Calculated properties

r2SCAN run on Lu2Bi2Hf3O12 (space group P-1) finished: modulus of rigidity (G) = 69 GPa, elastic modulus = 181 GPa
r2SCAN run on PmCrO3 (space group Pnma, no. 62) finished: formation enthalpy = -3.2 eV per atom
r2SCAN run on copper aluminum ditelluride (CuAlTe2) (space group Pmc21, no. 26) finished: calculated density = 5.24 g/cc, signed distance to the hull of all other phases (positive above) = 11 meV per atom, atomization energy per atom = 3.42 eV per atom; vs expt.: CuAlTe2 (chalcopyrite, I-42d): density 5.5 g/cm³
r2SCAN run on ErMgNi (space group P-62m, no. 189), (10-10) slab, NSP calculation finished: vacuum work function = 3.2 eV